Simulation summary

formula & space group & system & functional & result \\
\hline
L12 AlCu3 & - & P = 3 GPa & SCAN & volume 11.7 Å³ per atom \\
La3Y3InGa2Ge3 & C2 & +3% equibiaxial strain in (001) & r2SCAN meta-GGA & lowest zone-centre optic mode frequency (negative when imaginary) 63.35 cm^-1 \\